Simulation summary

| crystal | symmetry | case | method | remark | result | measured |
|---|---|---|---|---|---|---|
| Sn₃Si₅Ge₈ | R3m, rhombohedral | - | r2SCAN meta-GGA | - | lattice parameter a 4.072 angstrom; lattice parameter c 80.13 angstrom | - |
| Zn₃CdS₂Se₂ | Cm, monoclinic | Au_Cd, 1 in 4 | DFT (PBEsol) | - | substitution energy E_sub 2.14 eV | - |
| CuAu₂Ag₇ | Pm, monoclinic | - | EAM (force field) | - | elastic Debye temperature θ_D 220.8 K | - |
| Ta₃B₄ | Immm, orthorhombic | Ga_B (9-fold site), 1 in 20 | r2SCAN meta-GGA | - | near-Fermi-level density of states (DOS, window half-width ≈ 0.4 eV) 0.270 states/eV per atom | - |
| ZrHf₂N₂ | R3m, rhombohedral | neutral V_Hf (site 2 of 2), 35-atom cell | HSE06 hybrid DFT | doubtful: the average over energy may be far from the value at the Fermi level itself, and can even change the other way | near-Fermi-level density of states (DOS, window half-width ≈ 0.4 eV) 0.367 states/eV per atom | - |
| KScSeTe | R3m | - | r2SCAN meta-GGA | - | cell volume per atom 29.3 Å^3/atom | - |
| Ta5Mo2 | R-3m | - | TM | - | near-Fermi-level density of states (DOS, window half-width ≈ 0.2 eV) 0.974 states/eV per atom | - |
| Ga₂HfY₂ | P4/mbm, tetragonal | - | PET-OMAD-S (machine-learned potential) | - | cell volume per atom 22.6 Å^3/atom | - |
| Pt₃Nb₂ | C2/m, monoclinic | Ag_Pt (next to 8 Nb and 4 Pt), 1 in 21 | r2SCAN meta-GGA | - | lattice parameter a 4.896 angstrom; lattice constant b 14.32 angstrom; lattice parameter c 2.805 angstrom; average distance from the dopant site to its 12 nearest neighbors 2.890 angstrom; volume change per atom 0.454 % | - |
| VTl₂AgCl₆ | - | (101̄0)-oriented slab, about 12 Å thick (on the ordered crystal's own axes) | r2SCAN meta-GGA | - | VBM depth below vacuum 5.71 eV | - |
| (112̄0)-oriented niobium gallium carbide MAX phase surface | - | 7.8 Å film | r2SCAN meta-GGA | - | E_surf 2.55 J m-2 | - |
| (112̄0)-oriented Hf₄C₂SbAs surface | P6̄m2, hexagonal | 6.7 Å film | r2SCAN meta-GGA | - | average nearest-neighbor distance ⟨d_NN⟩ 2.338 angstrom; extent of the slab's atomic coordinates along the surface normal 5.713 angstrom; minimum interatomic distance 2.167 angstrom | - |
| CuAu2Te4 | C2/m | Se substituting for Te (7-fold site), 1 in 16 | GAM | doubtful: it includes the strain energy of another functional's geometry | substitution energy E_sub 0.03 eV | - |
| brookite TiO2 | Pbca | - | r2SCAN meta-GGA | - | ΔE_f -3.33 eV/atom | formation enthalpy = -941.8 kJ/mol (brookite, 298 K) |
| AlIrCeH₂ | P6₃/mmc, hexagonal | neutral Cᵢ, 30-atom cell, from the pure elements | DFT (PBEsol) | - | E_f 1.62 eV | - |
| (100)-oriented SnPb₂SSe₂ surface | Imm2, orthorhombic | 4.2 Å film | N12 | - | electron affinity (EA) 2.95 eV | - |
| (110)-oriented Si₂CGe surface | Fmm2, orthorhombic | 6.5 Å film | DFT (PBEsol) | - | electron affinity (EA) 4.64 eV | - |
| Rh₅Sr₈ | Pm3̄m, cubic | - | DFT (PBEsol) | - | near-Fermi-level density of states (DOS, window half-width ≈ 0.4 eV) 0.640 states/eV per atom | - |
| (112̄0)-oriented TaHfB₄ surface | P6/mmm, hexagonal | 7.8 Å film | HSE06 hybrid DFT | - | calculated E_g 0.00 eV | - |
| MgI₂ (magnesium iodide) | P3m1, trigonal | freestanding sheet, 2 layers | GAM | - | m_h* (harmonic average over directions) 0.713 m0 | - |
| fluorite cerium dioxide | - | - | DD-RSH-CAM | - | calculated maximum gap around the Fermi energy 5.281 eV; calculated energy separation between the highest filled and lowest empty states 5.281 eV | band gap = 3.2 eV (approximate value) |
| GaAlCaB₂O₇ | R3c, rhombohedral | - | HSE06 hybrid DFT | doubtful: it includes the strain energy of another functional's geometry | enthalpy of mixing ΔH_mix from the R3̄c end members CaAl₂B₂O₇ and CaGa₂B₂O₇ -1.013 meV per atom | - |
| Mn3N2 | R-3c | (0001) surface, 6.8 Å film | r2SCAN+rVV10 | - | WF 5.03 eV | - |
| AsP₃ | P1̄, triclinic | - | r2SCAN+D3(BJ) | - | mean nearest-neighbour (NN) distance of arsenic for a coordination number of 3 2.357 angstrom | - |